Compound  Space group  Method  Result
ScBeB4  Pbam  r2SCAN  states at the Fermi level 0.10 per eV per atom
BaSr2LaIn4  R-3m  r2SCAN  field gradient Vzz (Ba) 0.51 ×10²¹ V/m²; field gradient's asymmetry (Ba) 0.00; quadrupole coupling size (Ba) 2.89 MHz; highest NQR line (Ba) 1.45 MHz; field gradient Vzz (Sr) 1.25 ×10²¹ V/m²; field gradient's asymmetry (Sr) 0.00
C2H9N5O7  P-1  r2SCAN+rVV10  electron density of states mass 14 m_e; effective density of conduction states at 300 K 1.4e+21 per cm³; distance to the next conduction band 0.01 eV; hole mass 2.7 m_e; hole density of states mass 3.2 m_e; effective density of valence states at 300 K 1.5e+20 per cm³
Sr2Ag3In4Ga  P-4m2  r2SCAN  interband ε2 (0.5 eV) 96; interband ε2 (0.75 eV) 43; interband ε2 (1 eV) 21; interband ε2 (1.25 eV) 20; interband ε2 (1.5 eV) 21; interband ε2 (2 eV) 13
Pt2TiGa  P63/mmc  r2SCAN  shear modulus 59.6 GPa; Young's modulus 163 GPa; Poisson ratio 0.36; density 13.2 g/cm³; hydrostatic bulk modulus 200 GPa; universal anisotropy index 0.92
moganite-type AlPO4  P2/c  r2SCAN  mean Bader charge (Al) 2.60 e; mean Bader charge (P) 3.94 e; mean Bader charge (O) -1.64 e
Hf2Be17  R-3m  r2SCAN  field gradient Vzz (Hf) -2.70 ×10²¹ V/m²; field gradient's asymmetry (Hf) 0.00; quadrupole coupling size (Hf) 220 MHz; highest NQR line (Hf) 47.2 MHz
LaRh3Pd2  P6/mmm  r2SCAN  states at the Fermi level per eV per atom of its element (La 5d) 0.22; states at the Fermi level per eV per atom of its element (La 4f) 0.044; states at the Fermi level per eV per atom of its element (Rh 4d) 1.08; states at the Fermi level per eV per atom of its element (Pd 4d) 0.40